crystal, space group, case, method, remark, formation energy [eV]
V5P3, P6_3/mcm, "neutral phosphorus on the vanadium site (P_V) (8-fold site), P-rich environment, 32 atoms per supercell", r2SCAN+D3(BJ), -, 1.85
GaPd2Mg, Fm-3m, "neutral palladium on the magnesium site (Pd_Mg), 32-atom cell, μi = μi(pure element)", BEEF-vdW, -, 0.81
Y3Ru3Zn8, C2/m, "neutral Y vacancy (12-fold site), 28-atom cell, from the pure elements", r2SCAN+D3(BJ), -, 3.44
La2SbTe3, P4/nmm, "neutral tellurium vacancy defect (v_Te) (site 3 of 3), 24-atom cell, μi = μi(pure element)", HSE06 hybrid DFT, doubtful: it includes the strain energy of another functional's geometry, 3.14
Sr5Ag2In, Fmmm, "neutral Sr vacancy (4-fold site), 32-atom cell, from the pure elements", r2SCAN meta-GGA, -, 0.77
Al4Fe5Si, P4/mmm, "neutral silicon vacancy defect (v_Si), 40-atom cell, μi = μi(pure element)", rMS-RPBEl, doubtful: it includes the strain energy of another functional's geometry, 3.52
aluminium telluride, I4_1md, "neutral tellurium vacancy defect (v_Te) (2-fold site), Te-rich environment, 40 atoms per supercell", DFT-LDA, -, 2.35
MgCd2HgTe4, Pm, "neutral Te vacancy (next to 1 Cd, 1 Hg and 2 Mg), 32-atom cell, from the pure elements", vdW-DF2, doubtful: it includes the strain energy of another functional's geometry, 1.27
InGaAl3As5, Cm, "neutral Cu interstitial, 30-atom cell, from the pure elements", PET-OMat-S (machine-learned potential), -, 1.28
Cu2Sc2Sr3O5Se2, I4/mmm, "neutral copper vacancy defect (v_Cu), 28-atom cell, μi = μi(pure element)", r2SCAN meta-GGA, -, 0.17
Ga3Cu4AgY2, P-4m2, "neutral yttrium vacancy defect (v_Y), 30-atom cell, μi = μi(pure element)", DFT-LDA, doubtful: it includes the strain energy of another functional's geometry, 4.20
ScIn2S4, Imma, "neutral Sc-on-In antisite (4-fold site), 28-atom cell, from the pure elements", r2SCAN meta-GGA, -, -2.88
SrMgLaIn, F-43m, "neutral La-on-Mg antisite, 32-atom cell, from the pure elements", DFT (PBEsol), -, 0.79
Co2PtCu12Al, C2/m, "neutral Al-on-Cu antisite (next to 1 Al, 3 Co and 8 Cu), 32-atom cell, from the pure elements", r2SCAN meta-GGA, doubtful, -0.69
Hf2InCuO6, R3, "neutral indium on the hafnium site (In_Hf) (site 1 of 2), 40-atom cell, μi = μi(pure element)", r2SCAN+rVV10, doubtful: it includes the strain energy of another functional's geometry, 5.65
Ga4PdSc, P2_1/m, "neutral palladium on the gallium site (Pd_Ga) (6-fold site), 24-atom cell, μi = μi(pure element)", DFT (PBEsol), -, -1.00